Computed values

| formula | symmetry | case | functional | remark | mean electron mass [electron masses] |
|---|---|---|---|---|---|
| PbTeWO6 | P3, no. 143 | - | DFT (r2SCAN) | doubtful: two programs disagree under PBEsol | 0.97 |
| C18H10Cl2O2S2 | P-1, no. 2 | - | r2SCAN+D3(BJ) | doubtful | 5.53 |
| tetragonal pentaerythritol (C5H12O4) | - | under 6 GPa | HSE06+D3 | - | 0.76 |
| Ag2PbGeO4 | I222, no. 23 | under 8 GPa | DFT (PBEsol) | - | 0.73 |
| Al6Sr4O12Te | I-43m, no. 217 | - | DFT (PBEsol) | - | 0.37 |
| Sn3SiS4Se4 | P2/m | +1.5% biaxial strain in the (100) plane, other dimensions held | r2SCAN+D3(BJ) | - | 0.38 |
| GaAl3N3P | Cm, no. 8 | - | DFT (r2SCAN) | - | 0.25 |
| quartz-type GeO2 | - | uniaxial [0001] strain of -2% | AM05 | - | 0.43 |
| h-BN | P63/mmc, no. 194 | under biaxial strain of -1.5% in the (0001) plane | MS2 | - | 0.53 |
| ZnCd5S3Se3 | P3m1, no. 156 | under biaxial strain of -0.75% in the (10-10) plane | AM05 | - | 0.10 |
| K4WO5 (potassium tungsten oxide) | I4, no. 79 | under biaxial strain of +2% in the (110) plane | DFT (PBEsol) | - | 0.68 |
| Zn2SiSe4 | I-42d, no. 122 | - | DFT (r2SCAN) | - | 0.37 |
| MnZnGa4O8 | F-43m | -2% biaxial strain in the (111) plane | DFT (r2SCAN) | - | 0.26 |
| NaAu3HfTe4 (sodium gold hafnium telluride) | P-43m, no. 215 | - | DFT-LDA | - | 0.11 |
| SnBiTe3 | R-3 | - | r2SCAN+D3(BJ) | - | 0.10 |
| Al3Ga4PAs6 | R3m, no. 160 | - | DFT (PBEsol) | - | 0.06 |
| Ga4B2N4AsP | Cm, no. 8 | - | r2SCAN+D3(BJ)-ATM | doubtful | 0.23 |
| SnSSe | Ima2, no. 46 | - | PBEsol+D3 | doubtful: it relaxed to a cell whose proportions differ from the given one's by over 8% | 0.50 |
| Co2V2O7 (cobalt vanadium oxide) | C2/c, no. 15 | - | DFT (r2SCAN) | doubtful | 2.99 |
| K2NaLaF6 (potassium sodium lanthanum fluoride) | I4/m, no. 87 | under biaxial strain of -0.75% in the (001) plane | DFT (PBEsol) | - | 0.56 |
| CaZn3O4 (calcium zinc oxide) | Cm, no. 8 | - | DFT (r2SCAN) | - | 0.25 |
| Hf2ZrNi4As4 | I-42m | on the lattice of Hf2ZrNi4Sb4 | hybrid DFT (HSE06) | doubtful | 0.45 |
| Al2SnSe (aluminum tin selenide) | I-42d, no. 122 | - | WC | - | 0.08 |
| BaSrRhH5 | Imm2 | +1.2% uniaxial strain along [100] | hybrid DFT (HSE06) | - | 0.63 |